Simulation summary

Compound	Symmetry	Theory	Result
Ba3Nb4O12	Im-3m	r2SCAN	PDOS(EF) of barium 5d orbitals per eV per atom of Ba 0.025; PDOS(EF) of niobium 4d orbitals per eV per atom of Nb 0.79; PDOS(EF) of oxygen 2p orbitals per eV per atom of O 0.034
Pt7SnGe2	I4/mmm, tetragonal	r2SCAN	PDOS(EF) of platinum 5d orbitals per eV per atom of Pt 0.27; PDOS(EF) of tin 5s orbitals per eV per atom of Sn 0.10; PDOS(EF) of tin 5p orbitals per eV per atom of Sn 0.20; PDOS(EF) of germanium 4s orbitals per eV per atom of Ge 0.062; PDOS(EF) of germanium 4p orbitals per eV per atom of Ge 0.24